O9Ru3Sr (space group P2_1/m), (021) slab, half a plane of O termination above O, O, Ru2O, 3 O, O, SrO, 2 Ru, SrO, O, 3 O, Ru2O, O, O, 2 O and O
functional: r²SCAN
sphere-integrated magnetisation of the outermost ruthenium atoms: 0.54 μB

hexagonal silver nickel oxide (space group P6_3/mmc), (10-11) slab, half a plane of Ni termination above O
functional: r²SCAN
work function Φ: 4.9 eV

Ag2Cu2O6Te (space group C2/m), (110) slab, Cu termination above 2 O, from the bulk band edges
functional: r²SCAN
electron affinity (EA): 4.6 eV

monoclinic praseodymium scandium borate, (10-2) slab, half a plane of B4O12 termination above PrSc3
functional: r²SCAN
surface energy γ: 1.4 J/m²